Simulation summary

At the r2SCAN meta-GGA level, GaZrSc<sub>2</sub> (P4/mmm) shows a cell volume per atom of 21.0 Å3/atom.

According to the study of adsorption in BEEF-vdW (on RPBE's structures), the GaAg<sub>2</sub>Te<sub>3</sub> (100) surface (Imm2) (slab: large) has a BEEF-vdW ensemble spread in ΔE<sub>ads</sub>(COOH) of 0.23 eV, a BEEF-vdW ensemble spread in ΔE<sub>ads</sub>(HCOO) of 0.26 eV and a σ<sub>BEEF</sub>-vdW(ΔE<sub>ads</sub>(COOH) − ΔE<sub>ads</sub>(HCOO)) of 0.13 eV.